Computed values

rhombohedral BaSrTaSbO6 (R3); r2SCAN+rVV10; crystal density 6.46 g/cm3; formation energy with respect to competing phases 129 meV/atom; cohesive energy of the solid 6.03 eV per atom
orthorhombic Li2MgGeO4 (lithium magnesium germanate) (Pmn21); r2SCAN; crystal density 3.38 g/cm3; formation energy with respect to competing phases -14 meV/atom; cohesive energy of the solid 4.87 eV per atom
monoclinic LiAgAs2Te4 (C2/m); r2SCAN+rVV10; crystal density 6.19 g/cm3; cohesive energy of the solid 2.82 eV per atom
trigonal Rb2MgGeBr6 (P-3m1); r2SCAN+rVV10; crystal density 3.92 g/cm3; formation energy with respect to competing phases 27 meV/atom; cohesive energy of the solid 3.13 eV per atom
tetragonal Mg7Mo5Rh8 (P4/mmm); r2SCAN; crystal density 8.15 g/cm3; formation energy with respect to competing phases 58 meV/atom; cohesive energy of the solid 4.51 eV per atom; D(EF) 0.53 per eV per atom
tetragonal CsAgH2 (P4/mmm); r2SCAN+rVV10; crystal density 4.39 g/cm3; formation energy with respect to competing phases 55 meV/atom; cohesive energy of the solid 2.25 eV per atom
orthorhombic Sr3Ga2TiO8 (Pca21); r2SCAN; crystal density 5.36 g/cm3; formation energy with respect to competing phases 22 meV/atom; cohesive energy of the solid 5.64 eV per atom
NaCuCdS2 (P3m1); r2SCAN; crystal density 4.36 g/cm3; formation energy with respect to competing phases 12 meV/atom; cohesive energy of the solid 3.19 eV per atom
orthorhombic Ba2Pd2Si (Fdd2); r2SCAN; crystal density 6.61 g/cm3; cohesive energy of the solid 4.07 eV per atom; D(EF) 0.103 per eV per atom
tetragonal YbIrIn5 (P4/mmm); r2SCAN; crystal density 9.75 g/cm3; formation energy with respect to competing phases -29 meV/atom; cohesive energy of the solid 3.48 eV per atom; D(EF) 0.37 per eV per atom
hexagonal NaLiSO4 (sodium lithium sulfate) (P63); r2SCAN; crystal density 2.34 g/cm3; cohesive energy of the solid 4.39 eV per atom; vs experiment: NaLiSO4 (hexagonal, P31c): density = 2.54 g/cm³
(SCl2)2(I2) (C2/m); rev-vdW-DF2; crystal density 3.06 g/cm3
PrPtSb (P63mc); r2SCAN; crystal density 10.22 g/cm3; formation energy with respect to competing phases 15 meV/atom; D(EF) 0.25 per eV per atom
LiSc4Se5 (I4/m); r2SCAN+rVV10; crystal density 4.83 g/cm3; formation energy with respect to competing phases 3 meV/atom; cohesive energy of the solid 5.06 eV per atom; D(EF) 0.38 per eV per atom
orthorhombic Tl2SbF5 (Fmm2); vdW-DF-cx; crystal density 6.45 g/cm3
hexagonal SrZn2 (P63/mmc); r2SCAN; crystal density 5.44 g/cm3; formation energy with respect to competing phases 48 meV/atom; cohesive energy of the solid 1.78 eV per atom; D(EF) 0.49 per eV per atom
orthorhombic CsSrPSeS3 (Pnma); r2SCAN+rVV10; crystal density 3.50 g/cm3; formation energy with respect to competing phases 4 meV/atom; cohesive energy of the solid 3.96 eV per atom
Th2ScSi6 (P6/mmm); r2SCAN; crystal density 6.42 g/cm3; formation energy with respect to competing phases 95 meV/atom; cohesive energy of the solid 5.40 eV per atom; D(EF) 0.48 per eV per atom
tetragonal LaRuRhSi2 (I-4m2); r2SCAN+rVV10; crystal density 7.55 g/cm3; formation energy with respect to competing phases -11 meV/atom; cohesive energy of the solid 6.33 eV per atom; D(EF) 0.46 per eV per atom
orthorhombic InSb(P2O7)2 (Pna21); r2SCAN+rVV10; crystal density 3.85 g/cm3; formation energy with respect to competing phases -3 meV/atom; cohesive energy of the solid 5.18 eV per atom
tetragonal LaRhAl4Si2 (P4/mmm); r2SCAN; crystal density 4.64 g/cm3; formation energy with respect to competing phases -48 meV/atom; cohesive energy of the solid 4.82 eV per atom; D(EF) 0.30 per eV per atom
cubic InSn (P213); r2SCAN; crystal density 6.94 g/cm3; cohesive energy of the solid 2.73 eV per atom; D(EF) 0.542 per eV per atom
orthorhombic Li4BaZn (Cmcm); r2SCAN; crystal density 2.45 g/cm3; cohesive energy of the solid 1.66 eV per atom
orthorhombic RbTa2S4 (Pmm2); r2SCAN; crystal density 5.83 g/cm3; cohesive energy of the solid 5.46 eV per atom; D(EF) 0.313 per eV per atom